First-principles data

Task: estimate the transition-state theory on r2SCAN+rVV10 result for one W atom adsorbed on the Cu(100) slab with an applied equibiaxial tensile strain of 1.5% (remark: not checked against measurements; functionals disagree on its spin; the prefactor is assumed, and may be tenfold off).
Answer: atomic exchange rate per path, adatom with surface atom, at 25 °C 7200 s⁻¹, atomic exchange rate per path, adatom with surface atom, at 100 °C 370000 s⁻¹, atomic exchange rate per path, adatom with surface atom, at 250 °C 3.4e+07 s⁻¹ and atomic exchange rate per path, adatom with surface atom, at 400 °C 4.1e+08 s⁻¹